First-principles data

According to DFT-LDA, a slab model of the (001) surface of GdSb (slab thickness of about 9 Å) has a net magnetization of 3.49 μB per atom.
At the DFT (r2SCAN) level, cubic FePb2TaO6 (Fm-3m, #225) shows a net magnetization of 0.50 μB per atom.
According to DFT (r2SCAN), MoV3O8 (Cm) has a net magnetization of 0.42 μB per atom.
At the DFT (PBE) level, the (100) face of D022 VPt3 (I4/mmm, #139) (5.8 Å thick film) shows a net magnetization of 0.40 μB per atom.
According to hybrid DFT (HSE06), the (110) face of monoclinic Cr3Te4 (C2/m, #12) (11.2 Å thick film) has a net magnetization of 1.43 μB per atom.
According to DFT (PBE), the (001) face of tetragonal CoCu2 (I4/mmm, #139) (11.0 Å thick film) has a net magnetization of 0.54 μB per atom.
According to DFT (PBE), the (11-20) face of NiAs-type CrSb (8.0 Å thick film) has a net magnetization of 1.51 μB per atom.
At the DFT (PBEsol) level, a (101) film of MnGa (about 9 Å thick ({111} on the underlying cubic axes), with Al for the outermost Ga) shows a net magnetization of 1.36 μB per atom.
According to DFT (PBEsol), the (001) face of austenite (Fe) (3.5 Å thick film) (remark: not the ground state) has a net magnetization of 2.80 μB per atom.
According to rev-vdW-DF2, a two-dimensional crystal of trigonal VSeTe (P-3m1, #164) (layer count 2) has a net magnetization of 0.29 μB per atom.
At the PW91 level, the (110) face of orthorhombic IrCo2Ni (Pmmm, #47) (4.2 Å thick film) (remark: not the ground state) shows a net magnetization of 1.28 μB per atom.
At the DFT-LDA level, the (11-20) face of trigonal FePtNi (P3m1, #156) (5.3 Å thick film) shows a net magnetization of 1.32 μB per atom.